Computed values

According to r²SCAN+rVV10, Mg<sub>2</sub>MnIBr<sub>5</sub> (space group Cm) has a mean bond length at the I site for 3-fold coordination of 2.867 angstrom and a mean bond length at the Br site for 3-fold coordination of 2.686 angstrom.

At the HSE06+D3(BJ) level, TiHfTaSe6 (space group P3m1) shows an electronic DOS in a window of about ±0.4 eV centered on the Fermi energy of 0.240 states/eV per atom.

According to DFT-PBEsol, a (010) slab of trisilver tetroxide (space group P2<sub>1</sub>/c) (13.8 Å thick layer) has a work function of 6.14 eV.

According to optB88-vdW, a (010) film of Hf<sub>2</sub>ZrIn<sub>3</sub> (~13 Å thick ({110} of the parent tetragonal lattice), outermost In replaced by Ga) has an electronic DOS in a window of about ±0.2 eV centered on the Fermi energy of 0.680 states/eV per atom.

According to MACE-MPA-0 (machine-learned potential), a Vac<sub>Cu</sub><sup>×</sup> center (4-fold site) in MgCu<sub>2</sub>O<sub>4</sub> (space group Imma) (28-atom cell, μ<sub>i</sub> = μ<sub>i</sub>(pure element)) (remark: doubtful: it relaxed to a cell whose proportions differ from the given one's by over 8%) has a formation energy E<sub>f</sub> of 3.75 eV.

According to AM05, an Au<sub>Ru</sub> center in RuNi<sub>3</sub>Al<sub>4</sub> (space group Cmmm) (1 out of 4) has an electronic DOS in a window of about ±0.4 eV centered on the Fermi energy of 0.462 states/eV per atom.

At the DFT-PBEsol level, a (110) slab of HfCoNiIn (space group F-43m) (8.7 Å thick layer) shows a nearest-neighbor distance averaged over all atoms of 2.557 angstrom, a film thickness t from the outermost nuclear positions of 6.975 angstrom and a shortest interatomic distance d<sub>min</sub> of 2.485 angstrom.

At the DFT-HSE06 level, MgNi<sub>2</sub>In (space group P6<sub>3</sub>/mmc) (remark: doubtful: it includes the strain energy of another functional's geometry) shows an E<sub>f</sub> of -0.19 eV per atom.

According to DFT-PBEsol, a N<sub>O</sub> center in K<sub>2</sub>LaO<sub>6</sub>I (space group Fm-3m) (16.7% N-doped) has a total spin magnetic moment of the cell of 1 μ_B and a maximum local spin moment of 0.600 μ_B.

At the DFT-HSE06 level, a (001) slab of RhSn<sub>4</sub> (space group I4<sub>1</sub>/acd) (17.4 Å thick layer) (remark: doubtful: it includes the strain energy of another functional's geometry) shows a surface energy per unit area of 0.56 J/m^2.

According to r²SCAN+D3(BJ), a B<sub>i</sub><sup>×</sup> center in Pt<sub>8</sub>Ag (space group I4/mmm) (27-atom supercell, Pt-rich conditions) (remark: doubtful: it includes the strain energy of another functional's geometry) has a formation energy E<sub>f</sub> of -0.61 eV.

At the DFT-HSE06 level, the (010) surface of NiV2O6 (space group Amm2) (10.7 Å film) shows a valence band maximum below the vacuum level of 8.61 eV.

According to DFT-PBEsol, TiFeCoGa (space group F-43m) has an electronic DOS in a window of about ±0.4 eV centered on the Fermi energy of 0.376 states/eV per atom.

At the DFT-HSE06 level, V substituting for Pt in PtS (space group P42/mmc) (1 in 16) (remark: doubtful) shows a total spin magnetic moment of the cell of 3 μ_B.

At the r²SCAN+SOC level, a (11-20) slab of Ti<sub>2</sub>Ru<sub>3</sub>Sb<sub>2</sub> (space group R3m) (4.4 Å thick layer) (remark: doubtful: it includes the strain energy of another functional's geometry) shows a surface energy per unit area of 1.66 J/m^2.

According to DFT-HSE06, a (001) slab of SrPd<sub>4</sub>Si<sub>2</sub> (space group P4<sub>2</sub>/mnm) (9.4 Å thick layer) (remark: doubtful: it includes the strain energy of another functional's geometry) has a surface energy per unit area of 1.36 J/m^2.

At the DFT-HSE06 level, a Ba<sub>Ca</sub> center in SrCaAuN (space group P2<sub>1</sub>/m) (1 out of 8) shows a substitutional energy of 1.07 eV.

At the optB88-vdW level, a sheet of MgSc<sub>2</sub>Br<sub>6</sub> (space group C2/m) (layer number N = 1) shows a work function of 4.07 eV.

At the TM level, a Cr<sub>Ag</sub> center in AgNCO (space group Cmcm) (1 out of 8) (remark: doubtful: the moment doesn't fit the electron count, so bands are partly filled on this k-mesh) shows a total spin magnetic moment of the cell of 4.779 μ_B and a maximum local spin moment of 3.853 μ_B.

At the DFT-HSE06 level, Bi substituting for Sn in Sn2ZrF8 (space group C2/m) (1 in 6) shows a calculated highest occupied to lowest unoccupied eigenvalue gap of 2.194 eV and a total spin magnetic moment of the cell of 1 μ_B.

At the r²SCAN0 level, Cd<sub>2</sub>STe (space group R3m) shows a calculated largest energy gap near the Fermi level of 1.610 eV and a calculated highest occupied to lowest unoccupied eigenvalue gap of 1.610 eV.

According to DFT-r2SCAN, GaAl<sub>6</sub>P<sub>4</sub>As<sub>3</sub> (space group Imm2) has a calculated largest energy gap near the Fermi level of 1.475 eV and a calculated highest occupied to lowest unoccupied eigenvalue gap of 1.475 eV.

When bulk SrTiO3 (cubic perovskite) is measured, the band gap is 3.3 eV (stated as direct at zone centre). At the DFT-r2SCAN level, a (010) slab of strontium titanium oxide (space group P2<sub>1</sub>/m) (3.8 Å thick layer) shows a calculated E<sub>gap</sub> of 4.16 eV.

According to DFT-r2SCAN, the (100) surface of ScRhCoSi2 (space group I-4m2) (5.8 Å film) has a nearest-neighbor distance averaged over all atoms of 2.391 angstrom, a film thickness t from the outermost nuclear positions of 4.139 angstrom and a shortest interatomic distance d<sub>min</sub> of 2.237 angstrom.